Simulation summary

We ran r2SCAN on orthorhombic ScTi₂In (Cmcm, No. 63) and found that its unsigned quadrupole coupling constant (QCC) of Ti is 5.20 MHz, its highest nuclear quadrupole resonance frequency of titanium is 1.08 MHz, its principal component of the electric field gradient at the indium site is -1.89 ×10²¹ V/m², its electric field gradient asymmetry η at the indium nucleus is 0.72, its unsigned quadrupole coupling constant (QCC) of In is 35.4 MHz and its highest nuclear quadrupole resonance frequency of indium is 5.64 MHz.
We ran r2SCAN on orthorhombic LaRh₂As (Cmcm, No. 63) and found that its unsigned quadrupole coupling constant (QCC) of As is 42.4 MHz and its highest nuclear quadrupole resonance frequency of arsenic is 21.2 MHz.
When LaCu3Zn2 (P6/mmm) is calculated with r2SCAN, the unsigned quadrupole coupling constant (QCC) of Cu is 11.1 MHz, the highest nuclear quadrupole resonance frequency of copper is 5.69 MHz, the principal component of the electric field gradient at the zinc site is -4.44 ×10²¹ V/m², the electric field gradient asymmetry η at the zinc nucleus is 0.00, the unsigned quadrupole coupling constant (QCC) of Zn is 13.1 MHz and the highest nuclear quadrupole resonance frequency of zinc is 3.93 MHz.
When tetragonal BaMg₂Tl₂ (I4/mmm, No. 139) is calculated with r2SCAN, the unsigned quadrupole coupling constant (QCC) of Mg is 0.828 MHz, the highest nuclear quadrupole resonance frequency of magnesium is 0.248 MHz, the principal component of the electric field gradient at the thallium site is 14.5 ×10²¹ V/m² and the electric field gradient asymmetry η at the thallium nucleus is 0.00.
When tetragonal Y₅GeBi₄ (I4/m, No. 87) is calculated with r2SCAN+rVV10, the unsigned quadrupole coupling constant (QCC) of Bi is 53.4 MHz and the highest nuclear quadrupole resonance frequency of bismuth is 8.89 MHz.
We ran r2SCAN on orthorhombic LaPtZn₂Al (Imm2, No. 44) and found that its unsigned quadrupole coupling constant (QCC) of Al is 5.48 MHz and its highest nuclear quadrupole resonance frequency of aluminum is 1.49 MHz.
We ran r2SCAN on Ruddlesden-Popper Ba₂ZrO₄ and found that its unsigned quadrupole coupling constant (QCC) of Zr is 6.27 MHz and its highest nuclear quadrupole resonance frequency of zirconium is 1.88 MHz.
When tetragonal La₂ScPt₄Sn₃ (P-4m2, No. 115) is calculated with r2SCAN, the unsigned quadrupole coupling constant (QCC) of Sc is 20.0 MHz and the highest nuclear quadrupole resonance frequency of scandium is 4.28 MHz.
When orthorhombic CaZrO₃ (Pnma, No. 62) is calculated with r2SCAN, the unsigned quadrupole coupling constant (QCC) of Zr is 21.6 MHz and the highest nuclear quadrupole resonance frequency of zirconium is 6.20 MHz.
When AgMnO3 (Im-3) is calculated with r2SCAN+U, the unsigned quadrupole coupling constant (QCC) of O is 7.73 MHz and the highest nuclear quadrupole resonance frequency of oxygen is 2.31 MHz.
We ran r2SCAN on orthorhombic Ti₂MoSi₆ (C222, No. 21) and found that its unsigned quadrupole coupling constant (QCC) of Mo is 1.24 MHz and its highest nuclear quadrupole resonance frequency of molybdenum is 0.371 MHz.
When K5TcO4Cl2 (Amm2) is calculated with r2SCAN, the unsigned quadrupole coupling constant (QCC) of Cl is 5.96 MHz and the highest nuclear quadrupole resonance frequency of chlorine is 3.11 MHz.
We ran r2SCAN on hexagonal Hf₆ZrTi₂ (P6/mmm, No. 191) and found that its unsigned quadrupole coupling constant (QCC) of Ti is 1.15 MHz and its highest nuclear quadrupole resonance frequency of titanium is 0.247 MHz.
When tetragonal CuIn₂AsSe₂ (I-4m2, No. 119) is calculated with r2SCAN+rVV10, the unsigned quadrupole coupling constant (QCC) of In is 69.9 MHz, the highest nuclear quadrupole resonance frequency of indium is 11.0 MHz, the principal component of the electric field gradient at the arsenic site is 2.27 ×10²¹ V/m², the electric field gradient asymmetry η at the arsenic nucleus is 0.00, the unsigned quadrupole coupling constant (QCC) of As is 17.0 MHz and the highest nuclear quadrupole resonance frequency of arsenic is 8.52 MHz.
We ran r2SCAN on Ba3In2Ga3 (P63/mmc) and found that its unsigned quadrupole coupling constant (QCC) of Ga is 9.00 MHz and its highest nuclear quadrupole resonance frequency of gallium is 4.51 MHz.
When cubic Mg₃Al₂ (P4₁32, No. 213) is calculated with r2SCAN, the unsigned quadrupole coupling constant (QCC) of Al is 0.573 MHz and the highest nuclear quadrupole resonance frequency of aluminum is 0.172 MHz.